First-principles data

Ga7AlSiAs7 (P1), far pair
functional: r2SCAN
closest separation of the Si atom pair: 5.669 Å

Al5SiAs2Sb4 (P1), close pair
functional: r2SCAN
closest separation of the Si atom pair: 3.967 Å

W4SiSe7 (C2/m), middle pair
functional: r²SCAN+rVV10
closest separation of the Si atom pair: 2.612 Å

Ni17Si (C2/m), mid pair
functional: PBEsol
closest separation of the Si atom pair: 3.486 Å

Al16As5P10Si (P1), dopants on nearby sites
functional: r2SCAN
closest separation of the Si atom pair: 2.903 Å

Al5Ga2P2Sb6Si (P1), two widely spaced dopants
functional: r2SCAN
closest separation of the Si atom pair: 5.746 Å